Computed values

Q: What does HSE06 give for a scandium dopant on a silicon site in 4H-CSi in P63mc, no. 186 (4H polytype, charge 0, spin 1/2, on the quasi-cubic site of Si, about Cs symmetry, nucleus: C with 4 Si at 1.87 to 1.89 Å, 2.95 Å from the atom with the most spin, mean of 2 alike)?
A: The smallest-magnitude principal value of the ¹³C hyperfine tensor is 0.74 MHz, the principal ¹³C hyperfine coupling constant of intermediate magnitude is 0.98 MHz, the principal ¹³C hyperfine coupling constant of largest magnitude is 7.30 MHz and the part of the ¹³C hyperfine constant a_iso due to core-electron spin polarization is -1.97 MHz.

Q: What does HSE06 give for Al on C's site next to interstitial C in C in Fd-3m (charge 0, spin 1/2, about C1 symmetry, nucleus: C with 4 C at 1.50 to 1.56 Å, 2.18 Å from the atom with the most spin)?
A: The smallest-magnitude principal value of the ¹³C hyperfine tensor is 41.7 MHz, the principal ¹³C hyperfine coupling constant of intermediate magnitude is 42.2 MHz, the principal ¹³C hyperfine coupling constant of largest magnitude is 54.4 MHz and the part of the ¹³C hyperfine constant a_iso due to core-electron spin polarization is -2.77 MHz.